Computed values

| crystal | symmetry | system | functional | remark | result |
|---|---|---|---|---|---|
| non-crystalline In–Ga–Zn oxide with [In]:[Ga]:[Zn] = 2:1:2 | - | O atom (bonded to 2 In and 2 Zn; 3.70 Å from the defect) at interstitial H (charge -1; as a hydroxyl; nearest metals Ga at 2.5 Å, Ga at 2.6 Å, Zn at 2.7 Å, Zn at 2.7 Å and Zn at 3.0 Å) | r2SCAN | such values missed their lab check; a learned potential made the glass; it may ionize in a larger cell; metals trap two of the electrons, and in HSE06 such forms are almost never as stable as charge +1; includes a lasting rearrangement of the glass | ¹⁷O QCC (C_Q) -1.79 MHz; asymmetry parameter η of the electric field gradient tensor 0.65 |
| 4H-SiC | P63mc | vacancy of C next to a vacancy of C, 4H polytype, charge +1, spin 1/2, on the hexagonal site of C and the quasi-cubic site of C, about Cs symmetry, nucleus: Si with 2 C at 2.02 to 2.03 Å and 3 Si at 2.38 to 2.64 Å, 2.62 Å from the atom with the most spin | PBEsol on HSE06 geometries | - | N↑ − N↓ in the atom's Voronoi cell 0.113 electrons |
| gaseous CH3NHC(CH2)CHC(CH3)NCH3 | - | - | ωB97M-V//ωB97X-D3(BJ) | not checked against measurements | adiabatic ionization energy (rearranged cation) 6.56 eV |
| ruthenium substituted for silicon at the (131) twin boundary in C54-structured TiSi<sub>2</sub> | - | boundary solute density of one atom per 0.73 nm², a, b and c assigned from shortest to longest axis | r2SCAN | not checked against measurements | Rice-Wang change in cleavage work per impurity atom (negative when embrittling), impurity at its minimum-energy site on either cleaved surface 0.20 eV; change in work of separation per unit area (solute at its most stable site on either fracture surface) 0.04 J m-2; E(solute at its most stable site on either fracture surface) − E(solute substituted in bulk TiSi<sub>2</sub>) -1.24 eV |